Computed values

We ran DFT (r2SCAN) on the NaCl-type AgCl(001) surface (21.8 Å film) (remark: doubtful: it includes the strain energy of another functional's geometry) and found that its surface energy is 0.19 J/m².

We ran DFT (PBEsol) on the ZrTiSi4(010) surface in Amm2, orthorhombic (7.2 Å film) and found that its surface energy is 2.14 J/m².

When the (311) surface of AuGe2 in Fm-3m (9.3 Å film) is calculated with DFT (PBE) (remark: doubtful: it includes the strain energy of another functional's geometry), the surface energy is 0.46 J/m².

When the (010) surface of HfPtSi in Pnma (5.9 Å film) is calculated with PET-OMat-S (machine-learned potential), the surface energy is 2.11 J/m².

We ran revPBE+D3(BJ) on the Na3As-type Rb3Sb(0001) surface (22.3 Å film) (remark: doubtful: it includes the strain energy of another functional's geometry) and found that its surface energy is 0.27 J/m².

We ran PET-OMat-S (machine-learned potential) on the YScInN3(100) surface in C2/m, monoclinic (4.9 Å film) and found that its surface energy is 2.43 J/m².

When the Ta2As3P(010) surface in Cm, monoclinic (5.0 Å film) is calculated with revPBE (remark: doubtful: it includes the strain energy of another functional's geometry), the surface energy is 1.64 J/m².

When the (100) surface of LiAg3Cl4 in C2/m (6.4 Å film) is calculated with PET-OMat-S+D3(BJ) (machine-learned potential), the surface energy is 0.49 J/m².

When the AgBiAsI(11-20) surface in R3m, rhombohedral (12.5 Å film) is calculated with PET-OMat-S (machine-learned potential) (remark: doubtful: the cells may differ in a second way, such as a distortion that only some of them made, so their differences needn't come from the stated change), the surface energy is 0.07 J/m².

We ran DFT (PBE) on the (101) surface of Ta2Si in I4/mcm (7.7 Å film) (remark: doubtful: it includes the strain energy of another functional's geometry) and found that its surface energy is 2.61 J/m².

When the HfTiN2(10-10) surface in P-3m1, trigonal (5.3 Å film) is calculated with DFT (r2SCAN) (remark: doubtful: it includes the strain energy of another functional's geometry), the surface energy is 1.77 J/m².

We ran PET-OMAD-S (machine-learned potential) on the (110) surface of MoB4 in Immm (7.6 Å film) and found that its surface energy is 2.29 J/m².

When the Au3Bi(001) surface in Pmmn, orthorhombic (12.3 Å film) is calculated with revPBE (remark: doubtful: it includes the strain energy of another functional's geometry), the surface energy is 0.23 J/m².

When the LiBGeO4(100) surface in I-4, tetragonal (11.3 Å film) is calculated with DFT (PBE) (remark: doubtful: it includes the strain energy of another functional's geometry), the surface energy is 1.46 J/m².

We ran DFT (r2SCAN) on the (001) surface of ZrGeO4 in I41/a (7.9 Å film) and found that its surface energy is 1.14 J/m².

When the CaFeCoAs2(100) surface in I-4m2, tetragonal (3.9 Å film) is calculated with PW91 (remark: doubtful: it includes the strain energy of another functional's geometry), the surface energy is 1.16 J/m².